Simulation summary

We ran PBEsol on a single Zr adatom at an A step (with a square microfacet) of Hf(0001) (remark: the same calculation in r2SCAN+rVV10 missed its lab check on barriers) and found that its diffusion barrier for hopping along the lower step edge is 0.612 eV, its downhill hopping barrier across the step, from the upper edge is 1.736 eV and its step-descent barrier by exchange, from the upper step edge is 0.562 eV. We ran r2SCAN+rVV10 on a single Mg adatom at an A step (with a square microfacet) of Ru(0001) (remark: this method missed its lab check on barriers; the slab's magnetism may be an artefact) and found that its diffusion barrier for hopping along the lower step edge is 0.295 eV and its Schwoebel barrier for hopping over the step edge (descent saddle less terrace saddle) is 0.509 eV.